1. baddeleyite-type hafnia, O-site N next to Hf-site Sn, charge 0, spin 1/2, on the O site with 3 Hf at a mean 2.08 Å, about C1 symmetry, nucleus: O with 3 Hf at 2.03 to 2.14 Å, 2.87 Å from the atom with the most spin: HSE06 hybrid DFT (remark: this charge is never the stable one) net p-electron spin within the atom's projector augmented-wave sphere 0.021 electrons
2. 3C-SiC (F-43m) with Mg on 1.56% of the Si sites (7.6×10²⁰ cm⁻³), periodic array of neutral dopants, at the undoped r2SCAN lattice, no spin-orbit coupling: TASK on r2SCAN geometries (remark: not checked against measurements; one dopant per cell can't show mixed charge states) no. of free carriers per dopant (host conduction or valence band) 0.00
3. amorphous Ga-Zn oxide (Ga:Zn = 5:1), O atom (bonded to 3 Ga; 3.56 Å from the defect) at an O vacancy holding two H (charge +2; as one H on metal and a hydroxyl; the missing O was bonded to 3 Ga; nearest metals Ga at 1.8 Å, Ga at 1.8 Å, Ga at 2.5 Å, Ga at 3.3 Å and Ga at 3.4 Å): r2SCAN meta-GGA (remark: not checked against measurements; a learned potential made the glass; without the cell's charged background, about 0.2 eV higher per unit of positive charge; with the core hole its sign may differ) initial-state O 1s core-level binding energy shift relative to the O average in the defect-free film 0.07 eV, initial-state chemical shift of the O 1s XPS binding energy from the same atom's defect-free value 0.05 eV
4. bare Al(111), ordered monolayer of the thiol C6H5F9S (R-SH → RS* + ½ H2, R = 1H,1H,2H,2H-perfluorohexyl), 2.42 molecules per nm², 1 per cell: BEEF-vdW on rev-vdW-DF2 geometries (remark: not checked against measurements) work function Φ of the uncoated substrate 4.27 eV
5. initially bare Ge(100), with buckled dimers (p(2×2)), after adsorbing 9.4 I per nm², 1.28 nm² cell: r2SCAN+rVV10 (remark: a rebuilt layer, which a real surface needn't reach; from a provisional projection) mean ICOHP for I-Ge pairs where the added I binds to 1 Ge -4.69 eV, mean I-Ge bond order (ICOBI) for added I bonded to 1 Ge 0.91
6. sphalerite-type Zn0.67Mg0.33O with Ga occupying 4.17% of the cation sublattice and compensating vacancies occupying 2.08% of it, stress-free, one quasi-random Zn29Mg16Ga2O48 cell: r2SCAN+rVV10 effective coordination number of magnesium 4.0, mean bond length at Mg sites 1.958 angstrom, effective coordination number of zinc 4.0, mean bond length at Zn sites 1.968 angstrom, effective coordination number of gallium 4.0, mean bond length at Ga sites 1.861 angstrom
7. gas-phase ligand exchange MgCp2 + Al(CH3)3 → Mg(CH3)Cp + Al(CH3)2Cp: PW6B95-D3(BJ)//ωB97X-D3(BJ) (remark: not checked against measurements) heat of reaction ΔH at 298 K 72.0 kJ mol⁻¹
8. O vacancy with added F near the interface of SiO2 on the polar faces of 4H-SiC, 2.6 Å into the amorphous SiO2 from interface 1, the Si face, (0001), of 4H-SiC against SiO2: HSE06 hybrid DFT (remark: one site in one model; shallow levels aren't counted; the passivant doesn't stay bonded at the defect; a nearby site is lower; a lower state of another sort isn't counted) favored charge state with the Fermi energy at the 4H-SiC VBM 1 e, defect charge state with the Fermi level at the conduction band edge of 4H-SiC -1 e
9. subsurface F migration toward the Si-terminated (112) surface of tetragonal-phase MoSi2, the most weakly bound atom of an adsorbed layer of 9.7 F atoms/nm² (8 per cell), with the others left on the surface, from its most stable site 2.15 to 4.3 Å deep to that up to 2.15 Å deep: BEEF-vdW + harmonic transition-state theory on rescaled rev-vdW-DF2 geometries and vibrations (remark: not checked against measurements; a whole plane shifted sideways, so it may depend on the slab's size; a lower route may have been missed) log10 k (k in s⁻¹) at 200 °C 7.2, log10 k (k in s⁻¹) at 300 °C 8.2, log10 k (k in s⁻¹) at 400 °C 8.9
10. amorphous oxide with a metal composition of In:Ga:Zn = 2:1:2, O atom (bonded to 1 In, 1 Ga and 2 Zn; 3.52 Å from the defect) at interstitial H (charge -1; as a hydroxyl; nearest metals In at 2.6 Å, In at 2.6 Å, Zn at 2.8 Å, In at 2.9 Å and Zn at 3.1 Å): HSE06 on r2SCAN geometries (remark: such values missed their lab check; a learned potential made the glass; it may ionize in a larger cell; metals trap two of the electrons, and in HSE06 such forms are almost never as stable as charge +1) ¹⁷O quadrupolar coupling constant C_Q -3.50 MHz
11. the third transition state in the aqueous cleavage of the Si-O bond of Si(NH2)2(OH)-OSiH3 (a cluster model of silicon oxynitride) by two HF, 3 further explicit waters, etchant at 1 mol/L, its parts already together, associative path; at this point: Si-O forms and H transfer: ωB97M-V/SMD//B3LYP-D4 WBI of the Si–O bond to the leaving group 0.67, IAO charge on the central Si atom 1.89 e, charge of the departing O atom in the intrinsic atomic orbital basis -1.02 e, Wiberg bond index (WBI) for the incipient Si–O bond 0.10
12. purple gold [No. 225], Pt diffusing by the vacancy mechanism, starting from Pt on Al's site and a vacancy of Al, whose lowest pair has Pt moved to Au's site, rich limits set by the pure elements or spontaneous vacancies, ignoring other compounds: RPBE on r2SCAN geometries (remark: the same calculation in r2SCAN missed its lab check; diffusion in real samples may be far faster) Au-rich activation energy for diffusion via equilibrium vacancies 1.41 eV, Al-rich activation energy for diffusion via equilibrium vacancies 2.04 eV
13. the reaction cyclo[C(CH3)(CHC(CH3)(O))OSi]* → SiOC(CH3)(CHC(CH3)(O))* on Rh(100): RPBE//rev-vdW-DF2 (remark: not checked against measurements) reaction energy with each species adsorbed separately 0.29 eV
14. Ti2N [P42/mnm], Cl migration by the interstitial mechanism, at rest Cl takes a site of N and pushes that atom out, in the slowest direction, within the (001) plane: RPBE + harmonic transition-state theory on rescaled r2SCAN geometries and vibrations (remark: not checked against measurements; the lowest interstitial has a host atom off its site, which may take a high barrier to reach; in the undisturbed crystal it would dissolve less, bind to vacancies more strongly and perhaps move faster; one saddle of the network is mostly a move of host atoms, with an assumed prefactor; reaching this path from the most stable site may cost more) common logarithm of the diffusion constant in m² s⁻¹ at 100 °C -40.6, common logarithm of the diffusion constant in m² s⁻¹ at 400 °C -25.7, common logarithm of the diffusion constant in m² s⁻¹ at 800 °C -18.7, Arrhenius activation energy Ea of diffusion at 400 °C 2.49 eV, log10 of the diffusion pre-exponential factor D0 (m²/s) at 400 °C -7.0
15. nitrogen vacancy near the SiO2/GaN(1-100) interface, 1.7 Å into the GaN from interface 1, at a site bonded to 4 Ga: HSE06 hybrid DFT (remark: one site in one model; the defect moves or rebonds away from this site; includes a wider rearrangement of the stack; this method missed its lab check) defect effective U parameter centered on charge state 0 -0.97 eV
16. ordered Ga0.25Al0.75P [No. 215], interstitial Zn, an ordered alloy: r2SCAN meta-GGA (remark: the guest may have taken a host atom's site) Q_Bader(Zn), q = 0 0.60 e
17. ZrSiO4 [I41/amd], F on O's site next to interstitial H, charge 0: r2SCAN meta-GGA (remark: such values missed their lab check; the frozen core may make Si's shifts 10 to 20% too large) initial-state Si 2p core-level shift ΔEB with respect to the perfect crystal for the atom at 1.5 Å from the defect centre -0.31 eV
18. hydrogen-covered InN(000-1), reaction H(g) + H* → H2(g) (abstraction by a radical) at a surface N atom, H on three top atoms in four, 1.30 nm² cell: HSE06-D3(BJ)//r2SCAN+rVV10 (remark: r2SCAN+rVV10 missed its lab check on barriers; a lower path may exist) activation energy from the adsorbed state 0.36 eV, transition state energy with respect to the isolated reactants 0.35 eV, reverse barrier from the adsorbed products 0.18 eV, max(Ej − Ei) over all states i and later states j of the reaction path, including the desorbed state 0.36 eV
19. indium zinc oxide (amorphous, 1 In per 2 Zn), O atom (bonded to 2 In and 2 Zn; 2.87 Å from the defect) at an O vacancy with two H 4.1 and 4.2 Å away (charge 0; as two H on metals; the missing O was bonded to 4 In; the metals nearest to the vacant site are In at 2.3 Å, In at 2.6 Å, In at 2.6 Å, In at 2.8 Å and Zn at 3.0 Å): r2SCAN meta-GGA (remark: not checked against measurements; a learned potential made the glass; with the core hole its sign may differ) initial-state O 1s core-level binding energy shift relative to the O average in the defect-free film 0.43 eV, initial-state chemical shift of the O 1s XPS binding energy from the same atom's defect-free value 0.00 eV
20. α-cristobalite SiO2(101) with 4.9 single silanols per nm², band of the Si-O stretch of OH bonded to Si (mixed with the motion of the slab's own bonds; the highest in wavenumber of 3 such; one mode per cell) at the reacting site after the step O-H* + Si(nPr)(OMe)3 → O-Si(OMe)3* + C3H8, 1.6 nm² cell: r2SCAN+rVV10 (remark: the product may have lower forms) average interatomic distance in the bonds that stretch 1.608 angstrom, Cartesian harmonic force constant k coupling the two atoms along their bond 29.5 eV/Å², share of the assigned vibration in the band 65 %
21. intermediate in the gas-phase ligand-exchange reaction CuI + AlH(CH3)2 → CuH + Al(CH3)2I, singlet, with both the old and the new bonds: ωB97X-D3(BJ) Al–I separation for the bond created by the reaction 2.77 angstrom, Al–I Mayer BO (bond made in the reaction) 0.49
22. aqueous Si-N bond scission in Si(OSiH3)(NH2)2-NHSiH3, a silicon oxynitride cluster, by 2 HF, 3 further explicit waters, etchant at 1 mol/L, its parts already together, associative path: ωB97M-V/SMD//B3LYP-D4 (remark: this method missed its lab check; the change with temperature is unreliable; probably overstates the barrier, as another protonated group would leave first; another path, with a much lower barrier, may be taken instead; ωB97M-V's Si-N barriers are far below those from measured etch rates) activation free energy at 80 °C (largest rise from the reactants or any earlier minimum) 27.1 kJ mol⁻¹, decadic logarithm of the Eyring–Polanyi rate per bond in s⁻¹ at 80 °C with the pre-formed etchant complex at 1 mol dm⁻³ 8.9
23. wurtzite aluminum nitride [No. 186], Al-site Mg next to Al-site Si, charge 0: r2SCAN meta-GGA (remark: such values missed their lab check) initial-state N 1s core-level binding energy shift relative to the pristine crystal for an atom 3.4 Å from the defect center (higher value of 2 inequivalent site types at that distance) 0.04 eV
24. Be-doped BP (F-43m, 6.7×10²⁰ cm⁻³, 1.56% of B sites substituted), periodic array of neutral dopants, at the undoped r2SCAN lattice, no spin-orbit coupling: HSE06 on r2SCAN geometries (remark: this method missed its lab check) m_opt (pristine host, rigid-band model, equal hole density) 0.398 m0, unscreened plasma frequency ħω_p (rigid-band model of the undoped host, same hole density) 1.52 eV